Calculated properties

Within LDA, the (001) face of MoNi<sub>2</sub> (I4/mmm) (film 21.5 angstroms in thickness) (remark: doubtful: it includes the strain energy of another functional's geometry) is found to have a γ<sub>surf</sub> of 2.64 J/m². The (100) face of LaAgSb<sub>2</sub> (P4/nmm) (film 6.6 angstroms in thickness) was studied in WC (remark: doubtful: it includes the strain energy of another functional's geometry), where its γ<sub>surf</sub> equals 1.02 J/m². Within PBEsol, the (001) surface of InBr2 (Pnna) (5.2 Å film) is found to have a γ<sub>surf</sub> of 0.04 J/m². The (110) face of Zr<sub>8</sub>N<sub>3</sub>O<sub>2</sub> (C2/m) (film 16.5 angstroms in thickness) was studied in r²SCAN+D3(BJ)-ATM, where its γ<sub>surf</sub> equals 2.13 J/m². The (110) surface of Sr3Al2Ge4 (C2/m) (11.8 Å film) was studied in PBEsol, where its γ<sub>surf</sub> equals 0.83 J/m². Within HSE06, the (110) surface of CaAu3Sn3 (P21/m) (8.0 Å film) (remark: doubtful: it includes the strain energy of another functional's geometry) is found to have a γ<sub>surf</sub> of 0.54 J/m². Within mBEEF, the (010) face of SnTaNbO<sub>6</sub> (Cm) (film 5.8 angstroms in thickness) (remark: doubtful: it includes the strain energy of another functional's geometry) is found to have a γ<sub>surf</sub> of 0.46 J/m². Within LDA, the (101) surface of Ag3Cu7 (P4/mmm) (5.6 Å film) (remark: doubtful: it includes the strain energy of another functional's geometry) is found to have a γ<sub>surf</sub> of 1.74 J/m².